DFT results

When initially bare Si0.5Ge0.5(100), with buckled dimers (p(2×2)), after adsorbing 13.1 F per nm² (1.23 nm² cell) is calculated with r2SCAN+rVV10 (remark: a rebuilt layer, which a real surface needn't reach; from a provisional projection; one random arrangement of the alloy), the mean ICOHP prior to modification of the retained back-bonds to Ge and Si neighbours, for surface Si later bound to 1 newly introduced F is -5.27 eV and the ⟨ICOHP⟩ after modification (intact back bonds to Ge and Si, surface Si with 1 added F) is -5.46 eV.